DFT results

Calculations on CH3NCH2(ads) on Ni2Al3(10-11) with Al termination with rev-vdW-DF2 yield a zero-point energy change on adsorption of 0.04 eV, a net Bader charge on the adsorbate of -1.56 e, a work function change on adsorption (one adsorbate per 1.21 nm²) of -0.18 eV and a highest harmonic wavenumber of the adsorbate of 2961 cm-1.
With rev-vdW-DF2, we obtain for CH3I(ads) on NiAl(100) with Al termination a zero-point energy change on adsorption of 0 eV, a net Bader charge on the adsorbate of -0.26 e, a work function change on adsorption (one adsorbate per 1.0 nm²) of -0.49 eV and a highest harmonic wavenumber of the adsorbate of 3103 cm-1.
Calculations on adsorbed Al(C2H5)2(CH3O) on the Al-terminated ZrAl3(110) slab in the D0₂₃ structure with rev-vdW-DF2 (remark: some starts fell apart, so it may be short-lived) yield a zero-point energy change on adsorption of 0.01 eV, a net Bader charge on the adsorbate of -1.07 e, a work function change on adsorption (one adsorbate per 1.47 nm²) of -0.36 eV and a highest harmonic wavenumber of the adsorbate of 3027 cm-1.
With rev-vdW-DF2, we obtain for CH3CCH on the mixed silicon/titanium-terminated Ti5Si3 (0001) surface (remark: the program warned about an electronic state) a zero-point energy change on adsorption of 0.06 eV, a net Bader charge on the adsorbate of -1.66 e, a work function change on adsorption (one adsorbate per 1.44 nm²) of -0.33 eV and a highest harmonic wavenumber of the adsorbate of 2999 cm-1.
With rev-vdW-DF2, we obtain for CH3F adsorbed on the Rh(100) surface a zero-point energy change on adsorption of 0.02 eV, a net Bader charge on the adsorbate of -0.03 e, a work function change on adsorption (one adsorbate per 1.16 nm²) of -0.47 eV and a highest harmonic wavenumber of the adsorbate of 3049 cm-1.
Calculations on Co(EtCp)2 adsorbed on Co/Si-terminated CoSi2(110) with rev-vdW-DF2 yield a zero-point energy change on adsorption of 0.1 eV, a net Bader charge on the adsorbate of 0.60 e, a work function change on adsorption (one adsorbate per 1.62 nm²) of -1.95 eV and a highest harmonic wavenumber of the adsorbate of 3144 cm-1.
Calculations on HN(CH3)2 on the mixed aluminum/ruthenium-terminated RuAl (110) surface with rev-vdW-DF2 yield a zero-point energy change on adsorption of 0.07 eV, a net Bader charge on the adsorbate of 0.08 e, a work function change on adsorption (one adsorbate per 1.01 nm²) of -0.94 eV and a highest harmonic wavenumber of the adsorbate of 3343 cm-1.
With rev-vdW-DF2, we obtain for Al(CH3CH(CH2)CH3)3 adsorbed on Al/Cu-terminated η2-CuAl(001) (axes b < c < a) (remark: a pose with a barely broken bond is lower; some starts fell apart, so it may be short-lived) a zero-point energy change on adsorption of 0 eV, a net Bader charge on the adsorbate of -0.28 e, a work function change on adsorption (one adsorbate per 1.48 nm²) of -0.22 eV and a highest harmonic wavenumber of the adsorbate of 3002 cm-1.
Calculations on cyclo[CH(SiCl3)CHCHCHCH]/tetragonal MoSi2(110), Mo/Si termination with rev-vdW-DF2 (remark: some starts fell apart, so it may be short-lived) yield a zero-point energy change on adsorption of 0.01 eV, a net Bader charge on the adsorbate of -1.47 e, a work function change on adsorption (one adsorbate per 1.25 nm²) of 0.21 eV and a highest harmonic wavenumber of the adsorbate of 3081 cm-1.